First-principles data

1. amorphous In-Zn mixed oxide with a molar In-to-Zn ratio of 1:3, O atom (bonded to 2 In and 2 Zn; 3.87 Å from the defect) at an O vacancy (charge 0; the missing O was bonded to 1 In and 3 Zn; nearest metals Zn at 1.8 Å, Zn at 1.9 Å, In at 2.2 Å, Zn at 2.8 Å and Zn at 3.4 Å): r2SCAN (remark: not checked against measurements; a learned potential made the glass; with the core hole its sign may differ) initial-state O 1s core-level binding energy shift relative to the O average in the defect-free film -0.61 eV, initial-state chemical shift of the O 1s XPS binding energy from the same atom's defect-free value 0.01 eV
2. a-InGaZnO (In:Ga:Zn = 3:1:1), O atom (of a hydroxyl; neighbours In at 2.27 Å (which has 5 O), In at 2.28 Å (5 O), In at 2.29 Å (6 O); H at 0.967 Å; 0.97 Å from the defect) at interstitial H (charge +1; as a hydroxyl; nearest metals In at 2.5 Å, Ga at 2.6 Å, In at 2.7 Å, In at 2.7 Å and In at 2.7 Å): r2SCAN (remark: not checked against measurements; a learned potential made the glass; without the cell's charged background, about 0.2 eV higher per unit of positive charge; with the core hole its sign may differ) initial-state O 1s core-level binding energy shift relative to the O average in the defect-free film 1.11 eV, initial-state chemical shift of the O 1s XPS binding energy from the same atom's defect-free value 1.85 eV
3. amorphous In-Ga mixed oxide with a molar In-to-Ga ratio of 1:1, O atom (bonded to 3 In and 1 Ga; 3.54 Å from the defect) at an O vacancy holding one H (charge -1; as H on metal; the missing O was bonded to 3 In and 1 Ga; nearest metals Ga at 1.5 Å, In at 2.4 Å, In at 2.4 Å, In at 2.5 Å and Ga at 3.6 Å): r2SCAN (remark: not checked against measurements; a learned potential made the glass; it may ionize in a larger cell; metals trap two of the electrons, and in HSE06 such forms are almost never as stable as charge +1; without the cell's charged background, about 0.2 eV higher per unit of positive charge; with the core hole its sign may differ) initial-state O 1s core-level binding energy shift relative to the O average in the defect-free film 0.14 eV, initial-state chemical shift of the O 1s XPS binding energy from the same atom's defect-free value -0.50 eV
4. amorphous In-Ga mixed oxide with a molar In-to-Ga ratio of 1:5, O atom (bonded to 3 Ga; 3.16 Å from the defect) at an O vacancy (charge 0; the missing O was bonded to 3 Ga; nearest metals Ga at 1.7 Å, Ga at 2.2 Å, Ga at 2.2 Å, Ga at 3.4 Å and Ga at 3.5 Å): r2SCAN (remark: not checked against measurements; a learned potential made the glass; includes a lasting rearrangement of the glass; with the core hole its sign may differ) initial-state O 1s core-level binding energy shift relative to the O average in the defect-free film 0.23 eV, initial-state chemical shift of the O 1s XPS binding energy from the same atom's defect-free value 0.35 eV
5. amorphous In-Ga-Zn oxide (In:Ga:Zn = 1:4:1), O atom (bonded to 3 Ga; 3.21 Å from the defect) at an O vacancy holding two H (charge 0; as two H on metals; the missing O was bonded to 1 In, 1 Ga and 2 Zn; nearest metals Zn at 1.9 Å, Zn at 2.0 Å, In at 2.2 Å, Ga at 2.3 Å and Ga at 3.6 Å): r2SCAN (remark: not checked against measurements; a learned potential made the glass; includes a lasting rearrangement of the glass; with the core hole its sign may differ) initial-state O 1s core-level binding energy shift relative to the O average in the defect-free film 0.41 eV, initial-state chemical shift of the O 1s XPS binding energy from the same atom's defect-free value 0.24 eV
6. a-InGaZnO (In:Ga:Zn = 1:3:6), O atom (bonded to 2 Ga and 1 Zn; 3.77 Å from the defect) at an O vacancy (charge +2; the missing O was bonded to 1 Ga and 3 Zn; nearest metals Zn at 2.3 Å, Zn at 2.5 Å, Zn at 2.6 Å, Ga at 2.8 Å and Zn at 3.2 Å): r2SCAN (remark: not checked against measurements; a learned potential made the glass; includes a lasting rearrangement of the glass; without the cell's charged background, about 0.2 eV higher per unit of positive charge; with the core hole its sign may differ) initial-state O 1s core-level binding energy shift relative to the O average in the defect-free film -0.01 eV, initial-state chemical shift of the O 1s XPS binding energy from the same atom's defect-free value 0.14 eV
7. a-InGaZnO (In:Ga:Zn = 2:1:2), O atom (bonded to 1 In, 1 Ga and 1 Zn; to 1 Ga and 2 Zn without the defect; 2.45 Å from the defect) at interstitial H (charge +1; as a hydroxyl; nearest metals Ga at 2.5 Å, Ga at 2.5 Å, Zn at 2.6 Å, In at 2.7 Å and In at 2.7 Å): r2SCAN (remark: not checked against measurements; a learned potential made the glass; includes a lasting rearrangement of the glass; without the cell's charged background, about 0.2 eV higher per unit of positive charge; with the core hole its sign may differ) initial-state O 1s core-level binding energy shift relative to the O average in the defect-free film -0.28 eV, initial-state chemical shift of the O 1s XPS binding energy from the same atom's defect-free value -0.45 eV
8. amorphous Ga-Zn mixed oxide with a molar Ga-to-Zn ratio of 5:1, O atom (bonded to 1 Ga and 2 Zn; 3.78 Å from the defect) at interstitial H (charge -1; as a hydroxyl; nearest metals Ga at 2.5 Å, Ga at 2.5 Å, Ga at 2.5 Å, Zn at 2.6 Å and Ga at 3.2 Å): r2SCAN (remark: not checked against measurements; a learned potential made the glass; metals trap two of the electrons; without the cell's charged background, about 0.2 eV higher per unit of positive charge; with the core hole its sign may differ) initial-state O 1s core-level binding energy shift relative to the O average in the defect-free film -0.66 eV, initial-state chemical shift of the O 1s XPS binding energy from the same atom's defect-free value -0.07 eV
9. amorphous In-Zn mixed oxide with a molar In-to-Zn ratio of 5:1, O atom (bonded to 3 In and 1 Zn; 3.18 Å from the defect) at an O vacancy holding two H (charge 0; as two H on metals; the missing O was bonded to 3 In; nearest metals In at 1.8 Å, In at 2.3 Å, In at 2.4 Å, In at 3.1 Å and In at 3.3 Å): r2SCAN (remark: not checked against measurements; a learned potential made the glass; with the core hole its sign may differ) initial-state O 1s core-level binding energy shift relative to the O average in the defect-free film 0.70 eV, initial-state chemical shift of the O 1s XPS binding energy from the same atom's defect-free value 0.16 eV
10. amorphous In-Ga-Zn oxide (In:Ga:Zn = 10:1:1), O atom (neighbours Ga at 1.88 Å (which has 4 O), In at 2.05 Å (5 O), In at 2.14 Å (3 O); 2.66 Å from the defect) at an O vacancy with one H 2.3 Å away (charge -1; as H on metal; the missing O was bonded to 3 In; the metals nearest to the vacant site are In at 1.5 Å, In at 1.9 Å, In at 2.3 Å, In at 3.1 Å and In at 3.5 Å): r2SCAN (remark: not checked against measurements; a learned potential made the glass; it may ionize in a larger cell; metals trap two of the electrons, and in HSE06 such forms are almost never as stable as charge +1; without the cell's charged background, about 0.2 eV higher per unit of positive charge; with the core hole its sign may differ) initial-state O 1s core-level binding energy shift relative to the O average in the defect-free film 0.44 eV, initial-state chemical shift of the O 1s XPS binding energy from the same atom's defect-free value -0.41 eV
11. amorphous In-Ga oxide (In:Ga = 1:2), O atom (bonded to 2 In and 1 Ga; 3.92 Å from the defect) at interstitial H (charge +1; as a hydroxyl; nearest metals Ga at 2.3 Å, Ga at 2.4 Å, In at 2.5 Å, Ga at 3.0 Å and In at 3.0 Å): r2SCAN (remark: not checked against measurements; a learned potential made the glass; without the cell's charged background, about 0.2 eV higher per unit of positive charge; with the core hole its sign may differ) initial-state O 1s core-level binding energy shift relative to the O average in the defect-free film -0.42 eV, initial-state chemical shift of the O 1s XPS binding energy from the same atom's defect-free value 0.06 eV
12. a-InGaZnO (In:Ga:Zn = 2:1:3), O atom (bonded to 1 In, 1 Ga and 1 Zn; 2.88 Å from the defect) at interstitial H (charge -1; as H on metal; nearest metals Ga at 1.6 Å, In at 1.9 Å, Zn at 2.7 Å, Zn at 3.0 Å and Ga at 3.2 Å): r2SCAN (remark: not checked against measurements; a learned potential made the glass; usually not the lowest form at this charge; without the cell's charged background, about 0.2 eV higher per unit of positive charge; with the core hole its sign may differ) initial-state O 1s core-level binding energy shift relative to the O average in the defect-free film -0.10 eV, initial-state chemical shift of the O 1s XPS binding energy from the same atom's defect-free value -0.16 eV
13. amorphous Ga-Zn oxide (Ga:Zn = 1:1), O atom (bonded to 2 Ga and 1 Zn; 1.74 Å from the defect) at interstitial H (charge -1; as a hydroxyl; nearest metals Zn at 2.4 Å, Zn at 2.5 Å, Ga at 2.6 Å, Ga at 2.7 Å and Zn at 2.7 Å): r2SCAN (remark: not checked against measurements; a learned potential made the glass; metals trap two of the electrons; includes a lasting rearrangement of the glass; without the cell's charged background, about 0.2 eV higher per unit of positive charge; with the core hole its sign may differ) initial-state O 1s core-level binding energy shift relative to the O average in the defect-free film -0.22 eV, initial-state chemical shift of the O 1s XPS binding energy from the same atom's defect-free value 0.15 eV
14. a-InGaZnO (In:Ga:Zn = 1:2:1), O atom (bonded to 1 In, 1 Ga and 1 Zn; 1.64 Å from the defect) at an O vacancy holding two H (charge +2; as one H on metal and a hydroxyl; the missing O was bonded to 1 In, 1 Ga and 1 Zn; nearest metals Zn at 1.9 Å, Ga at 2.1 Å, In at 2.9 Å, Ga at 3.3 Å and Ga at 3.3 Å): r2SCAN (remark: not checked against measurements; a learned potential made the glass; without the cell's charged background, about 0.2 eV higher per unit of positive charge; with the core hole its sign may differ) initial-state O 1s core-level binding energy shift relative to the O average in the defect-free film -0.20 eV, initial-state chemical shift of the O 1s XPS binding energy from the same atom's defect-free value 0.53 eV
15. amorphous In-Ga-Zn oxide (In:Ga:Zn = 5:1:6), O atom (bonded to 2 In and 2 Zn; 3.96 Å from the defect) at two interstitial H from a split H2 (charge 0; as one H on metal and a hydroxyl; the metals nearest to either H are Zn at 1.7 Å, Zn at 1.8 Å, In at 2.7 Å, Zn at 2.7 Å and Zn at 2.7 Å): r2SCAN (remark: not checked against measurements; a learned potential made the glass; with the core hole its sign may differ) initial-state O 1s core-level binding energy shift relative to the O average in the defect-free film -0.31 eV, initial-state chemical shift of the O 1s XPS binding energy from the same atom's defect-free value -0.17 eV
16. amorphous Ga2O3, O atom (of a hydroxyl; neighbours Ga at 1.88 Å (which has 4 O), Ga at 1.94 Å (5 O); H at 0.976 Å; 0.98 Å from the defect) at interstitial H (charge +1; as a hydroxyl; nearest metals Ga at 2.5 Å, Ga at 2.5 Å, Ga at 2.8 Å, Ga at 2.9 Å and Ga at 3.2 Å): r2SCAN (remark: not checked against measurements; a learned potential made the glass; includes a lasting rearrangement of the glass; without the cell's charged background, about 0.2 eV higher per unit of positive charge; with the core hole its sign may differ) initial-state O 1s core-level binding energy shift relative to the O average in the defect-free film 1.05 eV, initial-state chemical shift of the O 1s XPS binding energy from the same atom's defect-free value 0.66 eV